Simulation summary

Within RPBE on rescaled r2SCAN geometries, a freestanding 0.64-nm-thick (001)-oriented thin film of TiSi2 (#70) (a < b < c, 3 atomic layers thick, ordered N adlayer on the top surface at 5.1 atoms/nm²) (remark: this method missed its lab check on elements' work functions) is found to have a WF (avg. of top and bottom faces) of 3.92 eV.
An O atom (bonded to 2 Ga; 2.90 Å from the defect) at an O vacancy holding one H (charge +1; as H on metal; the missing O was bonded to 2 In and 1 Zn; nearest metals Zn at 1.9 Å, In at 2.1 Å, In at 2.3 Å, Ga at 3.2 Å and Ga at 3.3 Å) in a-InGaZnO4 cooled at a rate of 270 × 10¹² K/s was studied in DFT-r2SCAN (remark: not checked against measurements; a learned potential made the glass; without the cell's charged background, about 0.2 eV higher per unit of positive charge; with the core hole its sign may differ), where its initial-state O 1s core-level binding energy shift relative to the O average in the defect-free film equals -0.18 eV and its initial-state contribution to the O 1s binding energy shift, referenced to the same atom with no defect present equals 0.10 eV.